| Compound | Symmetry | Theory | Result |
|---|---|---|---|
| D022 NbAl3 | - | PET-MAD-S 1.6 (machine-learned potential) | atomic volume 15.8 A^3/atom |
| Eu3Pt7C2 | R-3m | PBE+U | magnetic moment per atom 1.76 μB/atom |